With r2SCAN+U, we obtain for NiCuLa2O5 (C2/c) a magnetic moment per atom of 0.0 μB/atom.
With HSE06, we obtain for HfTa2SiB2O12 (I41md) an atomic volume of 9 Å³/atom.